Computed values

tetragonal indium gallium phosphide InGaP2 [No. 115], using the InGaAs2 cell parameters | DFT-LDA | mean distance to the nearest neighbour: 2.491 Å | mean distance from the P site to its 4 nearest neighbours: 2.525 Å
CdZn2O3 [Cm], +2% uniaxial strain along [010], other dimensions held | GGA-PBEsol | mean distance to the nearest neighbour: 2.010 Å | shortest distance from Zn to its first shell of neighbours: 1.942 Å | longest distance from Zn to its first shell of neighbours: 2.052 Å
hexagonal BCRu [No. 187], using the CoBC cell parameters | GGA-PBE | mean distance to the nearest neighbour: 1.850 Å | mean distance from the Ru site to its 12 nearest neighbours: 2.390 Å
trigonal AlAsGaN [No. 156], uniaxially strained by +2.4% along [11-20], zero transverse strain | GGA-PBEsol | mean distance to the nearest neighbour: 2.088 Å | shortest distance from Ga to its first shell of neighbours: 1.974 Å | longest distance from Ga to its first shell of neighbours: 1.974 Å